Simulation summary

## Si: silicon with 1 Pt and 1 H added, structure d1bf65
r2SCAN results
E_rel (start = 0): -0.58 eV